Compound  Space group  Method  Result
NbNiSe2  P21/c  r²SCAN+rVV10  ωp 1.61 eV; rms band velocity at the Fermi level 2.65 ×10⁵ m/s; resistivity–mean free path product (ρλ) 53.7 ×10⁻¹⁶ Ω m²; smallest intraband plasma frequency 0.96 eV; largest principal value of ωp 2.31 eV; resistivity–mean free path product along the best axis 27.8 ×10⁻¹⁶ Ω m²
VCr2Te6  C2/m  r²SCAN+rVV10  Cr 3d partial density of states at the Fermi level per eV per Cr atom 0.21; V 3d partial density of states at the Fermi level per eV per V atom 0.93; Te 5s partial density of states at the Fermi level per eV per Te atom 0.006; Te 5p partial density of states at the Fermi level per eV per Te atom 0.31